First-principles data

[PBEsol+D3] BeZnTeSe [No. 9] (remark: doubtful: it includes the strain energy of another functional's geometry): enthalpy of mixing ΔH_mix from the I-42d end members BeZnTe2 and BeZnSe2 = 16.60 meV atom⁻¹